First-principles data

- RbMg(CO₃)₂ in #15: r²SCAN energy of formation -1.82 eV/atom
- LiYbPb in #187: r²SCAN bulk modulus 39 GPa
- U₅Re₃C₈ in #127: r²SCAN magnetisation 0.092 T, spin polarisation at Fermi level 19 %
- La₅Ag₂Ga₂ in #64: r²SCAN volume 29.7 Å³/atom
- CrMnInC in #164: r²SCAN volume 13.4 Å³/atom
- FrRb₅Zn₂O₅ in #8: r²SCAN mean electron mass 0.38 m_e
- CsRb₂SrCl₅ in #71: r2SCAN+rVV10 quadrupole coupling size (Rb) 10.7 MHz, highest NQR line (Rb) 5.44 MHz, field gradient Vzz (Sr) 1.99 ×10²¹ V/m², field gradient's asymmetry (Sr) 0.31, quadrupole coupling size (Sr) 14.7 MHz, highest NQR line (Sr) 2.42 MHz
- Nb5Ga in Cmmm: r²SCAN unscreened plasma energy of free electrons 4.61 eV, least unscreened plasma energy over polarisations 3.79 eV, lowest plasmon 20.90 eV, plasmonic quality −ε1/ε2 at 633 nm 0.20, sunlight absorbed by an opaque piece 35 %, daylight through a 10 nm film 17 %
- Zr3Ni in Cmcm: r²SCAN elastic constant (C11) 173 GPa, elastic constant (C12) 68.2 GPa, elastic constant (C13) 87.1 GPa, elastic constant (C22) 141 GPa, elastic constant (C23) 92.3 GPa, elastic constant (C33) 156 GPa
- ZrNb₂Al₅ in #139: r²SCAN mean Bader charge (Zr) 0.81 e, mean Bader charge (Nb) 0.04 e, mean Bader charge (Al) -0.18 e
- Fe₅Nb(PO₄)₆ in #1: r2SCAN+U volume 12.3 Å³/atom
- AsTeCl in #156: r2SCAN+rVV10 volume 26.7 Å³/atom
- Mg4RhGa in C2/c: r²SCAN energy of formation -0.22 eV/atom
- C₆H₁₂CaCoO₁₂ in #15: r2SCAN+U+rVV10 mean Bader charge (Ca) 1.66 e, mean Bader charge (Co) 1.50 e, mean Bader charge (H) 0.45 e, mean Bader charge (C) 1.12 e, mean Bader charge (O) -1.28 e
- Sc₂SiAs in #63: r²SCAN mean Bader basin volume (Sc) 11.4 Å³, mean Bader basin volume (Si) 25.0 Å³, mean Bader basin volume (As) 29.9 Å³
- Al₂SbSe₄ in #126: r2SCAN+rVV10 volume 26.4 Å³/atom
- K₃Y₂USe₆ in #12: r2SCAN+rVV10 electrons per atom (filled shells, K 3p) 6.0, band centre from the valence band top (filled shells, K 3p) -15.05 eV, electrons per atom (filled shells, Y 4d) 1.7, electrons per atom (filled shells, U 6d) 1.9, electrons per atom (filled shells, U 5f) 3.2, band centre from the valence band top (filled shells, U 5f) -0.19 eV
- Na₈Si₇O₁₈ in #166: HSE theoretical least direct gap 6.65 eV, theoretical band gap with spin-orbit coupling 6.50 eV
- Mg5Ge2Bi2 in Cmce: r²SCAN energy of formation -0.19 eV/atom
- Rh₆PdPt in #12: r²SCAN states at the Fermi level per eV per atom of its element (Rh 4d) 1.41, states at the Fermi level per eV per atom of its element (Pd 4d) 1.05, states at the Fermi level per eV per atom of its element (Pt 5d) 1.07
- Ca₂Rh₄ZnSn₃ in #115: r²SCAN bulk modulus 106 GPa
- MgPt2Zn in P4/mmm: r²SCAN resistivity times mean free path along worst axis 15.3 ×10⁻¹⁶ Ω m²
- TiW2Ir9 in P4/mmm: r²SCAN reflectance (450 nm) 64 %, reflectance (550 nm) 65 %, reflectance (633 nm) 64 %, reflectance (650 nm) 63 %
- C₁₅H₁₄BrN₃O₂S in #2: r2SCAN+rVV10 theoretical band gap 2.36 eV
- LiTlPb₂Cl₆ in #146: r2SCAN+rVV10 mean electron mass 1.50 m_e
- Ta3C2As in P63/mmc: r²SCAN plasma frequency 4.39 eV, rms Fermi velocity 4.55 ×10⁵ m/s, resistivity times mean free path 12.9 ×10⁻¹⁶ Ω m², lowest plasma frequency 3.83 eV, highest plasma frequency 5.34 eV, resistivity times mean free path along best axis 9.32 ×10⁻¹⁶ Ω m²
- LaAuSn in #216: r²SCAN gap slope with pressure 12.9 meV/GPa, theoretical gap slope with log volume -0.97 eV, theoretical least direct gap slope with log volume -5.49 eV, hydrostatic bulk modulus 75.1 GPa
- Ca₂ZnWN₄ in #31: r²SCAN mean electron mass 1.90 m_e
- CsPmMgTe₃ in #11: r2SCAN+rVV10 distance to the next valence band 0.00 eV
- Zr₄CuO₂ in #63: r²SCAN elastic constant (C11) 251 GPa, elastic constant (C12) 143 GPa, elastic constant (C13) 123 GPa, elastic constant (C22) 245 GPa, elastic constant (C23) 113 GPa, elastic constant (C33) 298 GPa
- MnPt12Zn3 in P4/mmm: r²SCAN electrons per atom (filled shells, Mn 3d) 5.5, band centre from the Fermi level (filled shells, Mn 3d) -2.91 eV, electrons per atom (filled shells, Pt 5d) 9.0, band centre from the Fermi level (filled shells, Pt 5d) -3.39 eV, electrons per atom (filled shells, Zn 3d) 10, band centre from the Fermi level (filled shells, Zn 3d) -7.14 eV
- Ca₅As₃F in #140: r²SCAN energy above hull 0.0 meV/atom, cohesive energy 4.08 eV/atom, density 3.43 g/cm³